Computed values

With r2SCAN meta-GGA, we obtain for Ba/Nb co-substituted Pca2₁ HfO<sub>2</sub> (Ba on 3.12% of cation sites, Nb on 6.25% of cation sites) (relaxed lattice parameters and positions (zero stress), one Hf<sub>29</sub>Nb<sub>2</sub>BaO<sub>64</sub> SQS, no configurational averaging) an average low-frequency dielectric constant at constant strain of 24.2, a long-axis (a) static dielectric constant, strain-clamped of 21.2, a static relative permittivity ε<sub>r</sub> along the b axis at constant strain of 27.0 and an ε<sub>cc</sub>(0) at fixed strain, c being the polar axis of 24.3.
Calculations on P42/nmc tetragonal HfO<sub>2</sub>, Y on 6.25% of cation sites, compensating O vacancies on 1.56% of O sites (lattice-matched to the polar phase's (111) plane under -3% biaxial strain, own minimum-energy orientation, cation disorder from a single Hf<sub>30</sub>Y<sub>2</sub>O<sub>63</sub> SQS) with GGA-PBEsol (remark: the same calculation in r2SCAN+rVV10 missed its lab check; the tetragonal cell is distorted, and is tetragonal only on average) yield an average low-frequency dielectric constant at constant strain of 21.6, an out-of-plane static permittivity at fixed strain, fourfold axis about 55° from the film normal of 20.0, a lowest principal static dielectric constant at constant strain of 16.9, an intermediate principal component of the static permittivity tensor (clamped) of 22.1 and a highest principal static k value at fixed strain of 25.7.
With r2SCAN meta-GGA, we obtain for polar orthorhombic (Pca21) HfO<sub>2</sub> with Cr on 12.5% of the cation sites and compensating vacancies on 3.12% of the O sites (relaxed lattice parameters and positions (zero stress), one Hf<sub>28</sub>Cr<sub>4</sub>O<sub>62</sub> SQS, no configurational averaging) an average low-frequency dielectric constant at constant strain of 21.4, a long-axis (a) static dielectric constant, strain-clamped of 19.7, a static relative permittivity ε<sub>r</sub> along the b axis at constant strain of 21.7 and an ε<sub>cc</sub>(0) at fixed strain, c being the polar axis of 22.7.
Calculations on polar orthorhombic (Pca21) Hf0.5Zr0.5O2 with Bi on 18.8% of the cation sites and compensating vacancies on 4.69% of the O sites (stress-free, one quasi-random Hf13Zr13Bi6O61 cell) with r2SCAN meta-GGA yield an average low-frequency dielectric constant at constant strain of 29.7, a long-axis (a) static dielectric constant, strain-clamped of 27.1, a static relative permittivity ε<sub>r</sub> along the b axis at constant strain of 30.2 and an ε<sub>cc</sub>(0) at fixed strain, c being the polar axis of 31.9.